First-principles data

compound, space group, case, theory, lowest optical phonon at the zone centre (negative if imaginary) [cm⁻¹]
galena (PbS), Fm-3m, +1.2% uniaxial strain along [001], PBEsol, 50.86
La2Co2AlAs, "P4mm, tetragonal", -, PET-OMat-S (machine-learned potential), 80.27